Within DFT (PBE), a sheet of CdSn2O3 (on the lattice of MgSn2O3) is found to have a computed band gap of 1.2 eV.
Na$_2$CdPb (F$\bar{4}$3m) was studied in PBE+D3(BJ), where its computed band gap equals 0.0 eV.
Within HSE06@PBE, wurtzite ZnSe (-1% (0001) biaxial strain) is found to have a computed band gap of 2.4 eV. Measurements on unstrained ZnSe (wurtzite, P63mc) find a band gap of 2.8 eV.
Within HSE06@PBE, Mo2SSe3 (P-3m1) (-0.75% biaxial strain in the (0001) plane) is found to have a computed band gap of 1.0 eV.